BaFe₂Se₃ (No. 62); B3LYP (remark: in its own antiferromagnetic order); magnetic moment: 0.00 μB per atom